First-principles data

Crystal  Space group  System  Method  Remark  Result
an O vacancy near the interface of SiO2 on Si0.5Ge0.5(001) strained to Si  -  0.7 Å into the amorphous SiO2 from interface 2, at a site bonded to 2 Si  HSE06  one site in one model; shallow levels aren't counted  thermodynamically stable charge state for all Fermi levels in the Si0.5Ge0.5 gap 0.00 e
a-In-Zn-O (cation ratio In:Zn = 1:3)  -  In atom (bonded to 5 O; to 6 O without the defect; 2.31 Å from the defect) at an O vacancy (charge +2; the missing O was bonded to 2 In and 1 Zn; nearest metals In at 2.3 Å, Zn at 2.3 Å, In at 2.7 Å, Zn at 2.8 Å and Zn at 2.9 Å)  r2SCAN  such values missed their lab check, which had only other elements; a learned potential made the glass  ¹¹⁵In quadrupolar coupling constant C_Q -267 MHz; EFG asymmetry parameter η 0.76
(0001) surface of ruthenium with every fcc hollow occupied by one hydrogen atom  -  C atom (in C5H9N2, which has no bond to the surface; bonded to 3 H and N; one of 2 alike) of reacted 1,3-dimethylimidazol-2-ylidene (turned into C5H9N2 (with H from the slab, with no bond to the surface)), coverage 0.99 per nm²  r²SCAN ΔSCF on r²SCAN+rVV10 geometries  its lab check passed, but had no case like this; other products may be lower; the hole is probably overscreened in this small cell; a charge-transfer final state, so the main line may lie higher  C 1s binding energy (referenced to the Fermi level, calibrated to one measured line) 287.44 eV
diamond cubic silicon  -  Mo(Si), charge -1, spin 1/2, about D2d symmetry, nucleus: Si with 4 Si at 2.35 to 2.36 Å, 7.71 Å from the atom with the most spin, mean of 4 alike  HSE06  the isotropic part lacks core polarization  ²⁹Si a_iso -1.59 MHz; axial component b of the ²⁹Si hyperfine tensor (A∥ = a + 2b) -0.10 MHz
quartz (silica)  P3_221, #154  C(Si), charge -1, spin 1/2, about C1 symmetry, nucleus: O with 1 C at 1.36 Å and 1 Si at 1.63 Å, 1.36 Å from the atom with the most spin, the lower in isotropic coupling's size of 2 such  PBEsol on HSE06 geometries  this charge is never the stable one  isotropic ¹⁷O hyperfine constant A_iso -3.75 MHz; oxygen-17 anisotropic hyperfine constant b, defined by A∥ = a + 2b -18.0 MHz; eQV_zz/h at the ¹⁷O nucleus -8.72 MHz; site spin magnetisation (Voronoi-cell integration) 0.100 electrons
clean molybdenum (110) surface  -  ordered monolayer of the alkyne C14H26 (R-C≡CH → RCC* + ½ H2, R = dodecyl), 3.58 molecules per nm², 1 per cell  r²SCAN+rVV10 on rev-vdW-DF2 geometries  this kind of calculation missed its lab check; such changes were mostly too negative  work-function modification Δϕ due to the coating -0.89 eV
AsH3 on clean monoclinic HfO2(-111)  -  coverage 0.76 per nm², intact  r²SCAN+rVV10  -  deformation energy of the substrate 0.07 eV; ΔE_def of the adsorbate 0.04 eV; adsorbate-slab interaction energy, excluding deformation energies -0.75 eV; E_ads,nl (nonlocal dispersion part of the adsorption energy) -0.20 eV; zero-point vibrational energy difference upon adsorption 0.06 eV; ω_max of the adsorbate (harmonic) 2267 1/cm
the gas-phase reaction RuI3 → RuI2 + I  -  -  PBE0-D3(BJ)  not checked against measurements; spin-orbit coupling is treated only roughly  bond-breaking enthalpy at 298 K 164.8 kJ mol⁻¹; reaction entropy change at 298 K, 1 bar 106 J/(mol K)
InGaZnO4  P2/m  N on O's site next to Si on Ga's site, Ga and Zn ordered in rows, charge +1, spin 1/2, on the O site with 2 Ga and 2 Zn at a mean 2.03 Å, about C1 symmetry, nucleus: O with 1 Si at 1.69 Å and 3 In at 2.27 to 2.32 Å, 2.6 Å from the atom with the most spin  HSE06  -  atomic p spin population ρp (PAW sphere) 0.034 electrons
Σ51 (772)[1-10] symmetric tilt grain boundary in bcc Ta  -  -  PBEsol  not checked against measurements; may depend on the cell's size  interfacial work of separation 4.32 J m-2
neutral Ga atom interacting with a neutral Te atom in vacuum  -  lowest electronic state found, relative to the separate atoms  scalar-relativistic ωB97M-V  not checked against measurements  V(r = 0.3 Å) 9725.3 eV; V(r = 0.35 Å) 6552.2 eV; V(r = 0.45 Å) 3267.9 eV; V(r = 0.5 Å) 2335.9 eV; V(r = 0.6 Å) 1292.4 eV; V(r = 0.7 Å) 770.0 eV
an isolated pair of neutral Ge and W atoms  -  lowest electronic state found, relative to the separate atoms  scalar-relativistic PBE0  not checked against measurements  V(r = 0.35 Å) 8191.0 eV; V(r = 0.4 Å) 5548.6 eV; V(r = 0.45 Å) 3894.8 eV; V(r = 0.5 Å) 2800.6 eV; V(r = 0.6 Å) 1479.1 eV; V(r = 0.7 Å) 808.6 eV
bare Ru(0001) versus methylated amorphous SiO2 (a model of SiOCH), with 2.8 Si-CH3 and 1.4 OH per nm²  -  initial uptake of RuO4 after the inhibitor bis(dimethylamino)dimethylsilane (100 Pa; a full layer wherever it stays), precursor at 10 Pa  transition-state theory on rev-vdW-DF2//r²SCAN+rVV10 (no better than guessing on published processes)  this method missed its lab check on sticking probabilities; first steps on ideal surfaces, not a film's selectivity; one patch of a glass that a learned potential made; the limits are for a further step that takes 1 s or no time; the slab may have a lower form; this approach missed its lab check on selectivity; uptake on Ru(0001) is rough; uptake on SiOCH may be too low  minimum log10 ratio of the uptake rate on Ru(0001) to that on SiOCH at 150 °C 1.1; minimum log10 ratio of the uptake rate on Ru(0001) to that on SiOCH at 250 °C 1.5; minimum log10 ratio of the uptake rate on Ru(0001) to that on SiOCH at 350 °C 1.7; upper limit of log10 of the uptake rate on Ru(0001) over that on SiOCH at 150 °C 4.3; upper limit of log10 of the uptake rate on Ru(0001) over that on SiOCH at 250 °C 6.7; upper limit of log10 of the uptake rate on Ru(0001) over that on SiOCH at 350 °C 8.3
aqueous-phase scission of the silicon–germanium bond in SiH2F-GeH3 (a molecular model for SiGe) by the F⁻ ion  -  3 further explicit waters, etchant at 1 mol/L, associative path  PBE0-D3(BJ)/SMD//B3LYP-D4  this method missed its lab check; no saddle was found, so a constrained structure stands in for it; in ωB97M-V/SMD it lies below a neighboring minimum, so is no barrier from that side  ΔG of TS1 for Si-F bond formation at 25 °C with respect to the separate reactants 31.4 kJ mol⁻¹
monolayer GaSe-type AlS on a polar monolayer of CuInP2S6  -  √3×√3 on 1×1 cells, rotated by 30°, the polar layer strained to fit, as the polar layer's dipole switches from away from GaSe-type AlS to toward it  optB86b-vdW  not checked against measurements  change in total energy per unit area -1.36 meV Å⁻²; electrostatic potential step change, top minus bottom vacuum 0.897 V; change in the conduction band offset (GaSe-type AlS's edge minus the polar layer's) -0.558 eV; change in the mean electrostatic potential at GaSe-type AlS's atoms relative to the polar layer's 0.485 V
gaseous TiF2Cl2⁺  -  doublet, cation of: dichlorodifluorotitanium  ωB97X-D3(BJ)  -  centre-to-ligand Ti–F distance 1.697 angstrom; centre-to-ligand Ti–Cl distance 2.238 angstrom; Cl–Ti–Cl valence angle 73 deg; θ_Cl-Ti-F 116 deg; F–Ti–F valence angle 114 deg